Calculated properties

When hexagonal AmCl3(10-10) (space group P6_3/m, No. 176) (12.7 Å thick layer) is calculated with PBEsol+SOC, the net spin moment is 1.4 μB/atom.

When cubic HfU3N4 (space group Pm-3m, No. 221) is calculated with LDA, the net spin moment is 0.3 μB/atom.

When orthorhombic MnNi5(010) (space group Cmmm, No. 65) (10.5 Å thick layer) is calculated with GGA-PBEsol, the net spin moment is 0.9 μB/atom.

When rhombohedral VMoF6(10-10) (space group R-3, No. 148) (4.5 Å thick layer) is calculated with LDA+U, the net spin moment is 0.6 μB/atom.

When a (10-10)-oriented film of Mg2Co3Ga (~8 Å thick, indexed on the ordered crystal's axes, outermost Co replaced by Fe) is calculated with HSE, the net spin moment is 1.0 μB/atom.

When corundum-type V2O3 is calculated with OFR2, the net spin moment is 0.8 μB/atom.

When the (110) surface of Ti4TaFe5 (space group P4/mmm) (4.2 Å film) is calculated with GGA-PBEsol (remark: doubtful), the net spin moment is 0.2 μB/atom.

We ran HSE on a (10-10)-oriented film of Co2Ni2Cu (~8 Å thick, indexed on the ordered crystal's axes, outermost Ni replaced by Pd) and found that its net spin moment is 1.1 μB/atom.

We ran r²SCAN on a (101) film of Zr2TiZn3 (about 12 Å thick ({310} on the underlying cubic axes), with Cd for the outermost Zn) (remark: doubtful: the cells may be in different spin or electronic states, so their differences needn't come from the stated change) and found that its net spin moment is 0.2 μB/atom.

We ran r²SCAN on cubic VCr2Mn(110) (space group F-43m, No. 216) (4.0 Å thick layer) (remark: doubtful) and found that its net spin moment is 0.1 μB/atom.

We ran GGA-PBEsol on the (101) surface of CaCo2Sn2 (space group I4/mmm) (3.9 Å film) and found that its net spin moment is 0.2 μB/atom.

We ran GGA-PBEsol on Ca4CoNi3O4 (space group Fmmm) and found that its net spin moment is 0.1 μB/atom.

When rocksalt NpSb(001) (15.3 Å thick layer) is calculated with GGA-PBEsol, the net spin moment is 2.0 μB/atom.

When a (001) film of ZrTiSn (about 8 Å thick (on the ordered crystal's own axes)) is calculated with GGA-PBEsol, the net spin moment is 0.1 μB/atom.

We ran HSE on the (100) surface of SrCrMn2F8 (space group Cmmm) (7.0 Å film) (remark: not the ground state) and found that its net spin moment is 1.2 μB/atom.

We ran GGA-PBEsol on the (100) surface of PdFeOTe (space group P4/nmm) (5.8 Å film) and found that its net spin moment is 0.8 μB/atom.

We ran r²SCAN on the (110) surface of HfFePtAl (space group F-43m) (8.7 Å film) and found that its net spin moment is 0.4 μB/atom.

We ran HSEsol on monoclinic Ta2MoO6 (space group C2/m, No. 12) and found that its net spin moment is 0.4 μB/atom.

We ran HSE on tetragonal Fe5Co3PtNi (space group P4mm, No. 99) and found that its net spin moment is 2.3 μB/atom.

When rhombohedral FeCoNi3 (space group R3m, No. 160) is calculated with r²SCAN, the net spin moment is 1.4 μB/atom.

We ran vdW-DF2 on monoclinic Fe6Ga (space group C2/m, No. 12) and found that its net spin moment is 1.8 μB/atom.

We ran HSE on cubic Y3Fe4Ga4 (space group I-43m, No. 217) and found that its net spin moment is 0.9 μB/atom.

We ran DD-RSH-CAM on K2NaCuF6 elpasolite (remark: not the ground state) and found that its net spin moment is 0.2 μB/atom.

When tetragonal Mn2CrCGe(100) (space group I4/mcm, No. 140) (5.2 Å thick layer) is calculated with GGA-PBEsol (remark: doubtful), the net spin moment is 0.8 μB/atom.

We ran HSE on monoclinic Cs4NiO4 (space group C2/m, No. 12) and found that its net spin moment is 0.2 μB/atom.

When trigonal Li2IrBr6 (space group P-31m, No. 162) is calculated with LAK, the net spin moment is 0.1 μB/atom.

When PrZnSbO (space group P4/nmm) is calculated with GGA-PBEsol, the net spin moment is 0.5 μB/atom.

When triclinic Ag2PdCoF6 (space group P-1, No. 2) is calculated with r²SCAN, the net spin moment is 0.3 μB/atom.

When hexagonal perovskite RbCoCl3 (space group P63/mmc) is calculated with HISS, the net spin moment is 0.6 μB/atom.

When tetragonal Co8Sn (space group I4/mmm, No. 139) is calculated with HSE, the net spin moment is 1.6 μB/atom.

We ran AM05 on orthorhombic CoNi(100) (space group Pnma, No. 62) (8.5 Å thick layer) and found that its net spin moment is 1.2 μB/atom.

We ran LDA on a free-standing 2D crystal of monoclinic HfV2SnS8 (space group Pm, No. 6) (2-layer) and found that its net spin moment is 0.1 μB/atom.